DFT results

PET-MAD-S 1.6 (machine-learned potential) predicts that CdHgTe2 in P-4m2 (-1% uniaxial strain along [100]) has a lowest Γ-point phonon frequency excluding acoustic modes (imaginary reported as negative) of 15.20 cm^-1.

r²SCAN gives Ga3AlB2N6 in Cm, monoclinic (at a pressure of 12 GPa) an electron band mass of 0.44 mₑ.